clean 2×1 reconstruction of Si(001), using a four-dimer slab cell, neutral Te atom on Si's site, periodic surface cell, 1.18 nm² / r2SCAN+rVV10 / mean length of the Te atom's bonds to the host (in the second atomic layer) 2.65 Å / mean length of the Te atom's bonds to the host (in the third atomic layer (between the dimer rows)) 2.67 Å / mean length of the Te atom's bonds to the host (in the fourth atomic layer (between the dimer rows)) 2.67 Å / mean length of the Te atom's bonds to the host (in the sixth atomic layer) 2.64 Å / mean length of the Te atom's bonds to the host (in the ninth atomic layer) 2.65 Å